Simulation summary

Crystal	Space group	System	lab value	Functional	Remark	Result
211 MAX phase V2AlC(11-20) slab	-	5.8 Å film	-	DFT-PBEsol	doubtful: the average over energy may be far from the value at the Fermi level itself, and can even change the other way	density of states within about 0.2 eV of the Fermi energy 0.599 states/eV per atom
Ge2Si	#12	neutral Ge-on-Si antisite (Ge(Si)) (next to 2 Ge and 2 Si), 36-atom cell, Si-rich	-	DFT-PBE	-	formation energy E_f -0.05 eV
InAlSb2	#115	neutral Sb vacancy (V(Sb)), 32-atom cell, from the pure elements	-	SCAN	doubtful: it includes the strain energy of another functional's geometry	formation energy E_f 2.95 eV
B20 MnSi	#198	-	ordered moment = 0.4 μB (B20, for Mn, approximate, low-temperature helical phase)	PW91	-	density of states within about 0.2 eV of the Fermi energy 0.672 states/eV per atom; degree of spin polarisation around E_F -35.01 %; maximum site-projected spin moment 0.913 Bohr magnetons